Simulation summary

RhCo3Ag2 (space group Amm2) / DFT-r2SCAN / calculated band gap: 0.00 eV
ZrPt3Ge4 (space group #6), with the lattice vectors of ZrNi3Ge4 / vdW-DF2 / calculated band gap: 0.00 eV
rocksalt ZnS (space group #225) / DFT-r2SCAN (remark: doubtful: the gap is so narrow that the bands may be crossed or inverted) / calculated band gap: 0.13 eV [experiment: ZnS (phase not stated): band gap 3.8 eV (n-type)]
In6Al2O (space group #225), with the lattice vectors of Sc6Al2O / DFT-HSE06 / calculated band gap: 0.00 eV
Zr27O49 (space group #156), (11-20) biaxial strain, ε_∥ = +1.6%, ε_⊥ = 0 / DFT-HSE06 (remark: doubtful: the cells may differ in a second way, such as a distortion that only some of them made, so their differences needn't come from the stated change) / calculated band gap: 0.00 eV
LiCdI3 (space group C2/m), +0.8% uniaxial strain along [100] / HSE06+D3 / calculated band gap: 3.64 eV
Cu6Fe2GeS8 (space group #115) / DFT-PBEsol (remark: not the ground state) / calculated band gap: 0.00 eV
Sn5Mg2Se3Te4 (space group #44) / vdW-DF2 / calculated band gap: 0.34 eV
Cr2InTaO6 (space group #146) / DFT-PBEsol / calculated band gap: 0.00 eV
NbNO2F6 (space group #12), 1 GPa / HSE06+D3 / calculated band gap: 6.07 eV
Tl3TeO3F3 (space group #146) / DFT-PBEsol / calculated band gap: 2.31 eV
CrMnSb2O8 (space group Cmmm) / DFT-r2SCAN (remark: doubtful: the gap is so narrow that the bands may be crossed or inverted) / calculated band gap: 0.04 eV
FeNi2Te4 (space group #12), +1% (100) biaxial strain / AM05 / calculated band gap: 0.00 eV
YCoIn5 (space group #123), +0.8% [001] uniaxial strain / BLYP / calculated band gap: 0.00 eV
Li2SOH2 (space group #6) / DFT-HSE06 / calculated band gap: 4.86 eV
B2S2O9 (space group #5) / HSE06+D3 / calculated band gap: 9.33 eV
MgIn2Se2Te2 (space group C2), -2.4% biaxial strain in the (001) plane / DFT-HSE06 / calculated band gap: 1.80 eV
InSnBi (space group #8) / LDA (VWN) / calculated band gap: 0.00 eV
Pb5Se3Te2 (space group C2/m), at 1.5 GPa / GW (G0W0 from r2SCAN) / calculated band gap: 0.83 eV
Zr3O5 (space group #15) / WC / calculated band gap: 0.00 eV
Sr2MgO2I2 (space group C2/m) / DD-r2SCANH (remark: doubtful: the step to a band edge, which was taken from another method's bands, may not hold here) / calculated band gap: 5.58 eV
La2Au3AlSn4 (space group #115) / DFT-HSE06 / calculated band gap: 0.00 eV
Co3Pt2Ni (space group #156) / PBEsol+SOC / calculated band gap: 0.00 eV
Cu6GeWSe8 (space group #216) / DFT-HSE06 / calculated band gap: 1.01 eV [experiment: Cu6GeWSe8 (hexagonal): band gap 1.59 eV (polycrystal)]